First-principles data

[PET-OMat-S (machine-learned potential)] MoCu2Ru2Ni3 (Pmm2, No. 25): formation energy = 0.1 eV/atom